DFT-PBE predicts that the (110) face of monoclinic cobalt monogermanide (film thickness 10.7 Å) has a surface energy per unit area of 1.50 J/m^2.
MACE-MPA-0+D3(BJ) (machine-learned potential) predicts that the (111) face of red copper oxide [Pn-3m] (film thickness 4.9 Å) has a surface energy per unit area of 1.14 J/m^2.
DFT (LDA) gives the (11-20) face of CuPt-ordered InGaSb<sub>2</sub> [R3m] (film thickness 4.5 Å) (remark: doubtful: it includes the strain energy of another functional's geometry) a surface energy per unit area of 0.46 J/m^2.
DFT-r2SCAN gives the (11-20) face of InAl<sub>2</sub>BP<sub>4</sub> [P3m1] (film thickness 9.4 Å) a surface energy per unit area of 0.41 J/m^2.
DFT-r2SCAN predicts that the (11-20) face of Ti<sub>2</sub>CSn MAX phase (film thickness 4.8 Å) (remark: doubtful: it includes the strain energy of another functional's geometry) has a surface energy per unit area of 2.08 J/m^2.
PBE+D3(BJ) gives the (11-20) surface of GaAl2PAs2 [P3m1] (7.9 Å film) (remark: doubtful: it includes the strain energy of another functional's geometry) a surface energy per unit area of 0.94 J/m^2.
DFT-PBEsol gives the (100) face of MnP-type palladium monosilicide [Pnma] (film thickness 11.1 Å) a surface energy per unit area of 1.81 J/m^2.
DFT-r2SCAN predicts that the (11-20) face of NiTeSe [P3m1] (film thickness 9.3 Å) has a surface energy per unit area of 0.63 J/m^2.